Calculations on the (110) surface of Fe3Tb4B6 (C2/m, No. 12) (terminated by a half layer of Tb over Tb, 2 B and Fe) with r2SCAN yield a work function of 2.7 eV.
Calculations on the (110) surface of Ba3Ge5 (Cmcm, No. 63) (terminated by Ge over Ba) with r2SCAN yield a surface energy of 0.7 J/m².
With r2SCAN, we obtain for the (010) surface of Sn3Ti2 (Cmce, No. 64) (terminated by Sn over Ti, Sn, Ti, Sn and Sn) a surface energy of 1.1 J/m².
Calculations on an oxygen monovacancy in Ga2BaSi2O8 (C2/c, No. 15) (at (0.25, 0.12, 0.0), Wyckoff 8f) with DD-RSH-CAM (remark: further charges may be stable) yield a transition level ε(0/+2) measured from the VBM of 4.44 eV and a transition level ε(0/+2) measured down from the CBM of 4.16 eV.
With r²SCAN with HSE06 band edges, we obtain for a lanthanum-on-tantalum substitution in Ta3N5 (Cmcm, No. 63) (Wyckoff site 8f, x = 0, y = 0.13, z = 0.56, chemical potentials fixed by the decomposition phases) a formation energy in the +4 charge state with the Fermi level at the valence band maximum of 1.19 eV, a formation energy in the +3 charge state with the Fermi level at the valence band maximum of 2.35 eV, a formation energy in the +2 charge state with the Fermi level at the valence band maximum of 3.51 eV, a formation energy in the 0 charge state with the Fermi level at the valence band maximum of 3.93 eV, a formation energy in the -1 charge state with the Fermi level at the valence band maximum of 5.79 eV and a formation energy in the -2 charge state with the Fermi level at the valence band maximum of 6.59 eV.
Calculations on the (101) surface of Nb3Sr2CsO10 (P4/mmm, No. 123) (terminated by a half layer of O over O and Sr, from the bulk band edges) with r2SCAN yield an ionization energy of 5.9 eV.
With r²SCAN on a learned potential's paths, we obtain for migration of the beryllium interstitial in BeP2 (C2/c, No. 15) (ion charge: 2, path: the easiest that leads in all three directions) a migration energy for three-dimensional diffusion of 0.59 eV.
With r2SCAN, we obtain for the (10-11) surface of Zr3Pd4 (R-3) (ending in Zr over Pd) a surface energy γ̄ (mean of top and bottom surfaces) of 1.81 J/m² and an average isotropic surface stress (positive = tensile) of 1.7 N/m.